Computed values

Within r2SCAN on HSE06 geometries, substitutional Na on the Ga site (NaGa) in β-Ga2O3 (C2/m) (charge -1, spin 1/2, on the Ga site with 6 O at a mean 2.00 Å, about C1 symmetry, nucleus: Ga with 6 O at 1.94 to 2.07 Å, 4.45 Å from the atom with the most spin) (remark: the isotropic part lacks core polarization; in a test radical the isotropic part was over 25% off the all-electron value) is found to have a Fermi contact term for ⁶⁹Ga of -10.0 MHz and an anisotropic part (A∥ − a_iso)/2 of the ⁶⁹Ga hyperfine interaction of 0.92 MHz. Within r2SCAN on HSE06 geometries, the F–Mg complex (F_i–Mg_Zn) in indium gallium zinc oxide InGaZnO4 (P2/m) (Ga and Zn ordered in rows, charge 0, spin 1/2, about C1 symmetry, nucleus: Ga with 4 O at 1.81 to 1.86 Å, 1.81 Å from the atom with the most spin) (remark: a lower, rearranged state exists; the isotropic part lacks core polarization; in a test radical the isotropic part was over 25% off the all-electron value) is found to have a Fermi contact term for ⁶⁹Ga of -77.3 MHz and an anisotropic part (A∥ − a_iso)/2 of the ⁶⁹Ga hyperfine interaction of 0.13 MHz. Within DD-PBE0 on HSE06 geometries, Si on Ga's site next to a vacancy of Ga in wurtzite GaN (P63mc) (charge +1, spin 3/2, about C1 symmetry, nucleus: Ga with 4 N at 1.92 to 1.98 Å, 5.16 Å from the atom with the most spin) (remark: a state with opposed spins is lower; the ground state is unsure; the isotropic part lacks core polarization) is found to have a Fermi contact term for ⁶⁹Ga of -36.3 MHz and an anisotropic part (A∥ − a_iso)/2 of the ⁶⁹Ga hyperfine interaction of -0.43 MHz.